Cs2AgF4 (Cmce) by r²SCAN-L → spin moment of Ag 0.54 μB